With r2SCAN+rVV10, we obtain for the etch step (*O)SiF3 + COF2(g) → *OCOF + SiF4(g) (COF2 breaking the last Si-O back bond; once the site has reacted with 2 HF) on OH-terminated amorphous SiO₂ (4.1 OH nm⁻²) (reaction site: Si, initial bonds to F: 1.56, 1.57 and 1.57 Å, to O: 1.60 Å, bond broken: 1.60 Å, cell area: 1.45 nm²) (remark: not checked against measurements; a better way to the gas may need less; one patch of a glass that a learned potential made; one site of one small amorphous model; the surface is metastable, as it has a lower form) a desorption energy of the gas-phase product of 0.33 eV.